## 3C-silicon carbide, phosphorus–boron defect pair (P_Si–B_C), 3C polytype, charge +1, spin 1/2, about Cs symmetry, nucleus: C with 4 Si at 1.87 to 1.89 Å, 3.15 Å from the atom with the most spin, mean of 2 alike
r2SCAN on HSE06 geometries results
remark: probably depends on the cell's size; in a test radical the isotropic part was over 25% off the all-electron value
carbon-13 contact hyperfine coupling: 3.74 MHz
¹³C anisotropic hyperfine parameter b (A∥ = a + 2b): 2.71 MHz

## β-Si₃N₄(0001) with NH₂ at 6.0 × 10¹⁴ cm⁻² and NH at 6.0 × 10¹⁴ cm⁻², reaction N-Zr(NH2)(NMe2)2* + NH3 → N-Zr(NH2)2(NMe2)* + HNMe2 (co-reactant's ligand exchange; following N-H* + Zr(NMe2)4 → N-Zr(NMe2)3* + HNMe2 and then N-Zr(NMe2)3* + NH3 → N-Zr(NH2)(NMe2)2* + HNMe2; the grafted Zr is bonded to one NH and one NH2 of the surface), lateral cell size 1.50 nm²
transition-state theory on HSE06-D3(BJ)//r2SCAN+rVV10 with a ωB97M-V cluster correction results
remark: r2SCAN+rVV10 missed its lab check on barriers
log10 of the rate constant (s⁻¹) for reaction from the adsorbed state at 300 °C: 6.0
log10 of the rate constant (s⁻¹) for reaction from the adsorbed state at 400 °C: 7.1